Simulation summary

HSE06 on r2SCAN geometries run on amorphous oxide with a metal composition of In:Ga:Zn = 1:1:4, Zn atom (bonded to 5 O; 3.52 Å from the defect) at an O vacancy holding one H (charge -1; as H on metal; the missing O was bonded to 4 Zn; nearest metals Zn at 1.5 Å, Zn at 1.7 Å, In at 2.1 Å, Zn at 2.7 Å and Zn at 3.3 Å) (remark: such values missed their lab check; a learned potential made the glass; it may ionize in a larger cell; metals trap two of the electrons, and in HSE06 such forms are almost never as stable as charge +1) finished: quadrupole coupling C_Q of ⁶⁷Zn = -8.9 MHz
LAK on r2SCAN geometries run on low-density a-InGaZnO4 (ρ = 4.75 g/cm³), Zn atom (bonded to 4 O; 3.00 Å from the defect) at an O vacancy holding one H (charge -1; as H on metal; the missing O was bonded to 3 In; nearest metals In at 1.6 Å, In at 1.9 Å, In at 2.1 Å, Zn at 3.0 Å and Zn at 3.3 Å) (remark: such values missed their lab check; a learned potential made the glass; it may ionize in a larger cell; metals trap two of the electrons, and in HSE06 such forms are almost never as stable as charge +1) finished: quadrupole coupling C_Q of ⁶⁷Zn = 27.1 MHz
HSE06 on r2SCAN geometries run on amorphous Ga-Zn oxide (Ga:Zn = 1:1), Zn atom (bonded to 4 O at 1.89 to 2.05 Å) (the lower in coupling of 2 such), defect-free, quenched sample 1 (remark: such values missed their lab check; a learned potential made the glass; the sign means little, as η is near 1) finished: quadrupole coupling C_Q of ⁶⁷Zn = -21.6 MHz
r2SCAN run on amorphous oxide with a metal composition of In:Ga:Zn = 10:1:1, Zn atom (bonded to 4 O; 3.91 Å from the defect) at an O vacancy (charge 0; the missing O was bonded to 3 In; nearest metals In at 1.5 Å, In at 1.9 Å, In at 2.6 Å, In at 3.0 Å and In at 3.5 Å) (remark: such values missed their lab check; a learned potential made the glass) finished: quadrupole coupling C_Q of ⁶⁷Zn = 19.4 MHz, field-gradient asymmetry η = 0.21
LAK on r2SCAN geometries run on amorphous oxide with a metal composition of In:Ga:Zn = 1:4:1, Zn atom (bonded to 5 O at 1.97 to 2.12 Å), defect-free quenched configuration #2 (remark: such values missed their lab check; a learned potential made the glass) finished: quadrupole coupling C_Q of ⁶⁷Zn = 14.9 MHz
HSE06 on r2SCAN geometries run on amorphous oxide with a metal composition of In:Ga:Zn = 3:1:2, Zn atom (bonded to 4 O; to 5 O without the defect; 3.54 Å from the defect) at an O vacancy (charge 0; the missing O was bonded to 2 In and 1 Ga; nearest metals In at 1.5 Å, In at 1.6 Å, Ga at 2.9 Å, Ga at 3.1 Å and In at 3.4 Å) (remark: such values missed their lab check; a learned potential made the glass; it may ionize in a larger cell; includes a lasting rearrangement of the glass) finished: quadrupole coupling C_Q of ⁶⁷Zn = -23.9 MHz
r2SCAN run on amorphous ternary oxide containing indium and zinc in a mole ratio of 1 to 3, Zn atom (bonded to 4 O; 2.86 Å from the defect) at interstitial H (charge +1; as a hydroxyl; nearest metals Zn at 2.4 Å, Zn at 2.4 Å, Zn at 2.5 Å, Zn at 2.9 Å and Zn at 2.9 Å) (remark: such values missed their lab check; a learned potential made the glass; the sign means little, as η is near 1) finished: quadrupole coupling C_Q of ⁶⁷Zn = 21.9 MHz, field-gradient asymmetry η = 0.99
HSE06 on r2SCAN geometries run on amorphous oxide with a metal composition of In:Ga:Zn = 4:2:3, Zn atom (bonded to 4 O at 1.93 to 1.99 Å), defect-free quenched configuration #6 (remark: such values missed their lab check; a learned potential made the glass; the sign means little, as η is near 1) finished: quadrupole coupling C_Q of ⁶⁷Zn = -6.5 MHz
r2SCAN run on amorphous ternary oxide containing gallium and zinc in a mole ratio of 1 to 5, Zn atom (bonded to 4 O; 3.68 Å from the defect) at interstitial H (charge +1; as a hydroxyl; nearest metals Ga at 2.3 Å, Zn at 2.6 Å, Ga at 2.7 Å, Zn at 2.9 Å and Zn at 3.1 Å) (remark: such values missed their lab check; a learned potential made the glass) finished: quadrupole coupling C_Q of ⁶⁷Zn = -25.9 MHz, field-gradient asymmetry η = 0.41
HSE06 on r2SCAN geometries run on amorphous oxide with a metal composition of In:Ga:Zn = 1:3:2, Zn atom (neighbours O at 1.97, 2.04, 2.08 and 2.16 Å; nearest metal Ga at 3.15 Å; 3.43 Å from the defect) at interstitial H (charge +1; as a hydroxyl; nearest metals Ga at 2.4 Å, In at 2.7 Å, In at 2.7 Å, Ga at 3.0 Å and Zn at 3.3 Å) (remark: such values missed their lab check; a learned potential made the glass) finished: quadrupole coupling C_Q of ⁶⁷Zn = 34.5 MHz, field-gradient asymmetry η = 0.42
LAK on r2SCAN geometries run on amorphous oxide with a metal composition of In:Ga:Zn = 2:1:1, Zn atom (bonded to 4 O; 3.05 Å from the defect) (the higher in coupling of 2 such) at an O vacancy holding two H (charge 0; as two H on metals; the missing O was bonded to 2 Ga and 1 Zn; nearest metals Ga at 1.9 Å, Zn at 1.9 Å, Ga at 2.2 Å, Ga at 2.8 Å and In at 3.6 Å) (remark: such values missed their lab check; a learned potential made the glass; includes a lasting rearrangement of the glass) finished: quadrupole coupling C_Q of ⁶⁷Zn = 22.9 MHz
LAK on r2SCAN geometries run on amorphous In-Zn oxide (In:Zn = 1:2), Zn atom (bonded to 4 O at 1.92 to 2.09 Å), defect-free, quenched sample 2 (remark: such values missed their lab check; a learned potential made the glass) finished: quadrupole coupling C_Q of ⁶⁷Zn = 21.3 MHz